First-principles data

isolated Fe atom on defective free-standing ML 1T-SnS2 (one V_S, upper S sublayer), as adsorbed, incident from above by r2SCAN+rVV10 (remark: this method missed its lab check) → z (mid-plane of the sheet = 0) 0.91 angstrom
Zn single atom + V_Se(top) in free-standing 1H-MoSe2 monolayer, as adsorbed, incident from above by r2SCAN+rVV10 (remark: this method missed its lab check) → z (mid-plane of the sheet = 0) 1.72 angstrom
Bi/1H-WSe2 free-standing monolayer with two adjacent top-face Se monovacancies (one Bi atom), as adsorbed, incident from above by r2SCAN+rVV10 (remark: this method missed its lab check) → z (mid-plane of the sheet = 0) 2.13 angstrom
Mg single atom + V_Se(top) in free-standing 1H-WSe2 monolayer, activated state for permeation through the membrane by r2SCAN+rVV10 (remark: the top is a crossing of two electronic states) → z (mid-plane of the sheet = 0) -0.63 angstrom, net atomic charge of Mg from Bader analysis 1.60 e, site-projected moment of Mg (Hirshfeld scheme) 0.10 μ_B, M_tot 2 μ_B, shortest magnesium–selenium distance 2.31 angstrom, shortest magnesium–tungsten distance 2.53 angstrom